DFT results

According to RPBE ΔSCF on r2SCAN+rVV10 geometries, a surface Rh atom (bonded to 9 Rh, and to C and Co of the adsorbate; 0.2 Å above the adsorbate-free surface's top heavy atom; one of 2 alike) beside reacted dicobalt hexacarbonyl tert-butylacetylene (split into C10H10Co2O4 (on Rh) and 2 × CO (on Rh)) on adsorbate-free Rh(111) (adsorption density 1.01 nm⁻²) (remark: its lab check passed, but had no case like this; other products may be lower) has an EB(Rh 3d5/2) (EF = 0, calibrated to one experimental line) of 306.94 eV and a ΔEB(Rh 3d5/2) relative to the substrate line of -0.28 eV.